First-principles data

* excess Mo atom in non-crystalline SrTiO3, +4 charge state, average over supercells: DD-PBE0 on r2SCAN geometries (remark: not checked against measurements; a learned potential made the glass; a saddle is unconfirmed; a lower path may be missing) migration energy barrier to a distance of 10 Å, referenced to the lowest site 5.51 eV
* excess Ru atom in non-crystalline TeO2, 0 charge state, average over supercells: r2SCAN (remark: not checked against measurements; a learned potential made the glass; a lower path may be missing) migration energy barrier to a distance of 10 Å, referenced to the lowest site 2.91 eV
* excess Mo atom in non-crystalline Hf2Si2O5N2, 0 charge state, average over supercells: HSE06 on r2SCAN geometries (remark: not checked against measurements; a learned potential made the glass) migration energy barrier to a distance of 10 Å, referenced to the lowest site 2.59 eV
* excess Rh atom in non-crystalline Al2SiO5, +1 charge state, average over supercells: r2SCAN (remark: not checked against measurements; a learned potential made the glass; an electronic state is unsure) migration energy barrier to a distance of 10 Å, referenced to the lowest site 1.75 eV
* excess W atom in non-crystalline GeSe, +1 charge state, average over supercells: PBEsol on r2SCAN geometries (remark: not checked against measurements; a learned potential made the glass; a saddle is unconfirmed; a lower path may be missing) migration energy barrier to a distance of 10 Å, referenced to the lowest site 3.82 eV
* excess Ca atom in non-crystalline Ta3N5, +2 charge state, average over supercells: r2SCAN+rVV10 on r2SCAN geometries (remark: not checked against measurements; a learned potential made the glass; a lower path may be missing) migration energy barrier to a distance of 10 Å, referenced to the lowest site 5.15 eV
* extra Co atom in organosilicate glass (SiCOH) whose bridges are one-quarter CH2, 0 charge state, average over supercells: HSE06 on r2SCAN geometries (remark: not checked against measurements; the glass is a bond-switching model; an electronic state is unsure; charge or spin leaves the guest in some cells) migration energy barrier to a distance of 10 Å, referenced to the lowest site 2.17 eV
* an extra W atom in hydrogenated amorphous silicon carbide (SiC:H) with 42% H, charge 0, mean over cells: PBEsol on r2SCAN geometries (remark: not checked against measurements; the glass is a bond-switching model; a lower path may be missing; an electronic state is unsure; a saddle is unconfirmed) migration energy barrier to a distance of 10 Å, referenced to the lowest site 7.10 eV
* excess Au atom in non-crystalline La2O3, +1 charge state, average over supercells: HSE06 on r2SCAN geometries (remark: not checked against measurements; a learned potential made the glass) migration energy barrier to a distance of 10 Å, referenced to the lowest site 2.85 eV
* an extra Cs atom in porous organosilicate glass (SiCOH) with two methyl groups to three Si, charge +1, mean over cells: HSE06 on r2SCAN geometries (remark: not checked against measurements; the glass is a bond-switching model; a saddle is unconfirmed) migration energy barrier to a distance of 10 Å, referenced to the lowest site 0.57 eV
* excess Fe atom in non-crystalline HfO2, +2 charge state, average over supercells: PBEsol on r2SCAN geometries (remark: not checked against measurements; a learned potential made the glass; a lower path may be missing) migration energy barrier to a distance of 10 Å, referenced to the lowest site 2.36 eV
* excess Rh atom in non-crystalline GeO2, 0 charge state, average over supercells: HSE06 on r2SCAN geometries (remark: not checked against measurements; a learned potential made the glass) migration energy barrier to a distance of 10 Å, referenced to the lowest site 1.75 eV
* an extra K atom in amorphous TeO2, charge 0, mean over cells: HSE06 on r2SCAN geometries (remark: not checked against measurements; a learned potential made the glass; charge or spin leaves the guest in some cells; a lower path may be missing) migration energy barrier to a distance of 10 Å, referenced to the lowest site 1.90 eV